First-principles data

r²SCAN gives iron scandium oxide (FeScO3) in Pnma, #62 a density of 4.83 g/cm³, an energy relative to competing phases of 55 meV/atom and a cohesion energy of 6.16 eV per atom.

r²SCAN predicts that Ba4H6LaO9Ti5 in R3m, #160 has an incompressibility of 105 GPa.